## a-In–Ga–Zn–O with cation ratio In:Ga:Zn = 2:1:2, In atom (with a share of the trapped electrons; neighbours O at 2.06, 2.21 and 2.33 Å; nearest metal Ga at 2.70 Å; 2.45 Å from the defect) at interstitial H (charge -1; as a hydroxyl; nearest metals Zn at 2.3 Å, Zn at 2.4 Å, In at 2.4 Å, Zn at 2.5 Å and Ga at 3.3 Å)
LAK on r2SCAN geometries results
remark: such values missed their lab check, which had only other elements; a learned potential made the glass; it may ionize in a larger cell; metals trap two of the electrons, and in HSE06 such forms are almost never as stable as charge +1
¹¹⁵In quadrupolar coupling constant C_Q: -392 MHz
electric field gradient asymmetry parameter: 0.43

## β-Si3N4(0001) with 6.0 NH2 and 6.0 NH per nm², after 6.0 exchanges per nm² of NH2 for Cl, one impact of a neutral 50 eV Ar atom, incident along the normal, on a line that passes 0.08 Å from H 0.7 Å above the top and 0.49 Å from N 0.1 Å below the top, slab at 0 K, depths below the host's highest atom, negative above it
r2SCAN molecular dynamics results
remark: one trajectory, not a mean
ΔE_pot(t = 27.2 fs): 18.33 eV
ΔE_pot(t = 27.7 fs): 18.76 eV
ΔE_pot(t = 59.5 fs): 31.50 eV
ΔE_pot(t = 132.9 fs): 23.33 eV
ΔE_pot(t = 194.6 fs): 21.31 eV
ΔE_pot(t = 236 fs): 18.15 eV

## Ba,W co-doped antipolar orthorhombic Pbca HfO2 with 6.25% Ba and 6.25% W on the cation sites, stress-free, one quasi-random Hf28Ba2W2O64 cell
r2SCAN+rVV10 results
effective coordination number of barium: 7.1
mean interatomic distance from Ba to its bonded neighbors: 2.497 angstrom
effective coordination number of hafnium: 6.6
mean interatomic distance from Hf to its bonded neighbors: 2.134 angstrom
effective coordination number of tungsten: 6.5
mean interatomic distance from W to its bonded neighbors: 1.982 angstrom

## TiSi2 (Cmcm, no. 63), Rh diffusion by exchange with a vacancy, on Si's site, paired with a vacancy of Si, axes a < c < b
PBEsol on r2SCAN geometries results
remark: not checked against measurements; activation energies built on it missed their lab check
migration barrier within the (010) plane: 1.16 eV
upper limit on the migration energy for diffusion in all three dimensions: 2.50 eV
maximum saddle-point energy of the dopant-moving jumps, with the lowest dopant–vacancy pair as zero: 1.16 eV

## cristobalite-like GeSe2 (I-42d, no. 122), Mo interstitial
r2SCAN+rVV10 results
QTAIM charge of the Mo atom with the defect in the +3 charge state: 1.27 e
QTAIM charge of the Mo atom with the defect in the +2 charge state: 1.13 e
QTAIM charge of the Mo atom with the defect in the +1 charge state: 1.02 e
QTAIM charge of the Mo atom with the defect in the 0 charge state: 0.95 e

## wurtzite ZnO(10-10) hydroxylated to 3.0 terminal and 3.0 bridging OH plus 3.0 adsorbed H2O per nm², surface O atom (bonded to H and Zn, and to Sn of the adsorbate; donating an H bond to O; 0.1 Å below the adsorbate-free surface's top heavy atom; one of 2 alike) beside the adsorbed product of the step O-H* + Sn(NMe2)4 → O-Sn(NMe2)3* + HNMe2, coverage 0.75 per nm²
HSE06 ΔSCF on r2SCAN+rVV10 geometries results
remark: its lab check passed, but had no case like this; the product may have lower forms
O 1s BE (vs. E_vac of the adsorbate-free surface, one-point calibration to experiment): 535.95 eV
O 1s relative binding energy (substrate line set to zero): 1.00 eV

## B1 MgO, Mg-site Hg, charge -1, spin 1/2, about Oh symmetry, nucleus: Mg with 6 O at 2.10 to 2.11 Å, 5.15 Å from the atom with the most spin, mean of 24 alike
r2SCAN on HSE06 geometries results
remark: the isotropic part lacks core polarization
²⁵Mg isotropic hyperfine coupling constant: -0.57 MHz
anisotropic ²⁵Mg hyperfine coupling constant b (A∥ = a + 2b): -0.03 MHz

## bare anatase-phase TiO2 (101) substrate, surface Ti atom (bonded to 5 O, and to O of the adsorbate; 0.9 Å below the adsorbate-free surface's top heavy atom; one of 2 alike) beside intact adsorbed acetylacetone (enol), coverage 0.86 per nm²
HSE06 ΔSCF on r2SCAN+rVV10 geometries results
remark: less sure, as electrons probably drifted into a level that the hole pulls down; less sure for a transition metal in a compound
Ti 2p3/2 relative binding energy (substrate line set to zero): -0.17 eV